Simulation summary

HISS gives a slab cut parallel to the (001) plane of ZnNaKSe₂ (thickness t ≈ 8 Å (ordered-cell indices)) a computed minimum direct energy gap of 3.219 eV.